Simulation summary

At the r²SCAN+rVV10 level, the etch step (*N)2Si(OH)2 + H2O(g) → (*N)Si(OH)3 + *NH (H2O breaking the Si-N back bond, with a neighbouring group of the surface as the proton's relay; once the site has reacted with 1 H2O; the site also has a dative bond to *NH2) on β-Si3N4(0001) with 6.0 OH and 6.0 NH per nm² (1.50 nm² cell) (remark: includes the relief of any strain from the step before; other bonds change too; the surface is metastable, as it has a lower form) shows a length of the new Si-O bond in the product of 1.62 Å, a length of the new N-H bond in the product (shorter of two) of 1.01 Å and a length of the new N-H bond in the product (longer of two) of 1.02 Å.
At the r²SCAN+rVV10 level, the etch step (*O)3Si(OH) + H2O(g) + H2O(g) → (*O)2Si(OH)2 + *OH + H2O(g) (H2O breaking the Si-O back bond, with a second H2O as the proton's relay) on α-quartz SiO2(10-10) with 7.6 vicinal silanols per nm² (1.31 nm² cell) shows a length of the new Si-O bond in the product of 1.67 Å and a length of the new O-H bond in the product of 0.99 Å.
At the r²SCAN+rVV10 level, the reaction O-H* + SiH3(NiPr2) → O-SiH3* + HNiPr2 (first ligand exchange) on Si(111), with one OH on each top Si atom (1.15 nm² cell) shows a length of the new Si-O bond in the product of 1.62 Å.